Simulation summary

Y<sub>4</sub>O<sub>4</sub>I<sub>3</sub>Br (Cm) was studied in HSE06+D3(BJ) (remark: without LO-TO splitting), where its highest-frequency Γ mode without LO–TO splitting equals 542 1/cm.
Within MACE-MPA-0 (machine-learned potential), Ga<sub>4</sub>C<sub>3</sub> (gallium carbide) (R-3m) is found to have a Hill shear modulus of 61.92 GPa, a Young's modulus E in the Hill approximation of 162.6 GPa, a C11 of 255.5 GPa, a C12 of 127.2 GPa, a C13 of 89.89 GPa and a C33 of 197.9 GPa.
intermetallic Y<sub>2</sub>ZnIn (Amm2) was studied in r²SCAN, where its mass density equals 5.779 g/cm^3, its average nearest-neighbor distance equals 2.982 Å, its lattice parameter a equals 4.517 Å, its unit cell dimension b equals 3.938 Å, its c-axis length equals 11.57 Å and its mean distance between the indium site and the 2 closest atoms equals 2.851 Å.
Within HSE06, Cd3MnSe4 (R3m) (remark: not the ground state) is found to have a mass density of 5.196 g/cm^3, an average nearest-neighbor distance of 2.624 Å, a lattice parameter a of 4.314 Å, a c-axis length of 42.13 Å and a mean distance between the manganese site and the 4 closest atoms of 2.594 Å.
Within HSE06, Pb<sub>4</sub>CdS<sub>5</sub> (lead cadmium sulfide) (R-3m) is found to have a lattice parameter a of 4.146 Å, a c-axis length of 50.80 Å, a mass density of 7.256 g/cm^3 and an average nearest-neighbor distance of 2.914 Å.
MoRhCu2 (P4/mmm) was studied in HSE06 (remark: doubtful: it relaxed to a cell whose proportions differ from the given one's by over 8%), where its calculated energy gap equals 0.0 eV.
Within PET-MAD-S 1.6 (machine-learned potential), ZrScInAl (I4/mmm) is found to have a heat of formation of -0.5 eV atom⁻¹.
Within r²SCAN, NaNCO (R-3) (at a pressure of 4 GPa) is found to have a lowest zone-center optical phonon frequency (negative if imaginary) of 48.19 1/cm, an ε<sub>∞</sub> (isotropic average) of 2.208, a n<sub>avg</sub> (long-wavelength limit, mean over directions) of 1.486 and a birefringence n<sub>∥</sub> − n<sub>⊥</sub> relative to the optic axis of 0.285.